DFT results

Within PBEsol + harmonic transition-state theory on rescaled r²SCAN geometries and vibrations, P migration by the interstitial mechanism in TiAl (P4/mmm) (in the fastest direction, along [001], under 1 bar each of PH3 and H2, as if the solution stayed dilute and no compound formed) (remark: not checked against measurements; run without spin, though r2SCAN would give the crystal moments) is found to have a log₁₀ of the permeability Φ (atoms m⁻¹ s⁻¹) at 100 °C of -6.7, a log₁₀ of the permeability Φ (atoms m⁻¹ s⁻¹) at 400 °C of 6.8 and a log₁₀ of the permeability Φ (atoms m⁻¹ s⁻¹) at 800 °C of 13.2. Within PBEsol + harmonic transition-state theory on rescaled r²SCAN geometries and vibrations, S migration by the interstitial mechanism in Cu (Fm-3m) (under 1 bar of S2, as if the solution stayed dilute and no compound formed) (remark: not checked against measurements; the small cell strains the saddle, raising its energy) is found to have a log₁₀ of the permeability Φ (atoms m⁻¹ s⁻¹) at 100 °C of -16.6, a log₁₀ of the permeability Φ (atoms m⁻¹ s⁻¹) at 400 °C of -1.2 and a log₁₀ of the permeability Φ (atoms m⁻¹ s⁻¹) at 800 °C of 6.1. Within PBEsol + harmonic transition-state theory on rescaled r²SCAN geometries and vibrations, C migration by the interstitial mechanism in TiSi2 (Fddd) (with a the shortest axis and c the longest, in the fastest direction, along [100], under 1 bar each of CH4 and H2, as if the solution stayed dilute and no compound formed) (remark: not checked against measurements) is found to have a log₁₀ of the permeability Φ (atoms m⁻¹ s⁻¹) at 100 °C of -24.5, a log₁₀ of the permeability Φ (atoms m⁻¹ s⁻¹) at 400 °C of -1.4 and a log₁₀ of the permeability Φ (atoms m⁻¹ s⁻¹) at 800 °C of 9.7. Within r²SCAN+rVV10 + harmonic transition-state theory on rescaled r²SCAN geometries and vibrations, H migration by the interstitial mechanism in CuAl2 (I4/mcm) (no tunneling, in the fastest direction, along [001], under 1 bar of H2, as if the solution stayed dilute and no compound formed) (remark: not checked against measurements; in at least one functional the barrier is too small to resolve; rough, as the barrier is comparable to kT) is found to have a log₁₀ of the permeability Φ (atoms m⁻¹ s⁻¹) at 100 °C of 12.8, a log₁₀ of the permeability Φ (atoms m⁻¹ s⁻¹) at 400 °C of 15.3 and a log₁₀ of the permeability Φ (atoms m⁻¹ s⁻¹) at 800 °C of 16.5. Within PBEsol + harmonic transition-state theory on rescaled r²SCAN geometries and vibrations, N diffusing interstitially in AlNi (Pm-3m, cubic) (exposed to N2 at 1 bar, extrapolated from infinite dilution, ignoring compound formation) (remark: not checked against measurements) is found to have a log₁₀ of the permeability Φ (atoms m⁻¹ s⁻¹) at 100 °C of -5.5, a log₁₀ of the permeability Φ (atoms m⁻¹ s⁻¹) at 400 °C of 5.0 and a log₁₀ of the permeability Φ (atoms m⁻¹ s⁻¹) at 800 °C of 9.9. F migration by the interstitial mechanism in Mo3Al (Pm-3n) (under 1 bar of F2, as if the solution stayed dilute and no compound formed) was studied in RPBE + harmonic transition-state theory on rescaled r²SCAN geometries and vibrations (remark: not checked against measurements), where its log₁₀ of the permeability Φ (atoms m⁻¹ s⁻¹) at 100 °C equals -7.8, its log₁₀ of the permeability Φ (atoms m⁻¹ s⁻¹) at 400 °C equals 3.7 and its log₁₀ of the permeability Φ (atoms m⁻¹ s⁻¹) at 800 °C equals 9.0. Within RPBE + harmonic transition-state theory on rescaled r²SCAN geometries and vibrations, F diffusing interstitially in AlCo (Pm-3m, cubic) (exposed to F2 at 1 bar, extrapolated from infinite dilution, ignoring compound formation) (remark: not checked against measurements; run without spin, though r2SCAN would give the crystal moments) is found to have a log₁₀ of the permeability Φ (atoms m⁻¹ s⁻¹) at 100 °C of -4.5, a log₁₀ of the permeability Φ (atoms m⁻¹ s⁻¹) at 400 °C of 5.7 and a log₁₀ of the permeability Φ (atoms m⁻¹ s⁻¹) at 800 °C of 10.4. O diffusing interstitially in TiN (Fm-3m, cubic) (exposed to O2 at 1 bar, extrapolated from infinite dilution, ignoring compound formation) was studied in PBEsol + harmonic transition-state theory on rescaled r²SCAN geometries and vibrations (remark: not checked against measurements), where its log₁₀ of the permeability Φ (atoms m⁻¹ s⁻¹) at 100 °C equals -28.0, its log₁₀ of the permeability Φ (atoms m⁻¹ s⁻¹) at 400 °C equals -7.7 and its log₁₀ of the permeability Φ (atoms m⁻¹ s⁻¹) at 800 °C equals 1.9.